With HSE06 on r2SCAN geometries, we obtain for an In atom (bonded to 5 O; to 6 O without the defect; 3.32 Å from the defect) at interstitial H (charge -1; as H on metal; nearest metals Zn at 1.6 Å, In at 1.8 Å, Zn at 3.0 Å, Ga at 3.2 Å and In at 3.3 Å) in amorphous InGaZnO4 quenched at 270 K/ps (remark: such values missed their lab check, which had only other elements; a learned potential made the glass; usually not the lowest form at this charge; includes a lasting rearrangement of the glass) a quadrupole coupling C_Q of ¹¹⁵In of 275 MHz.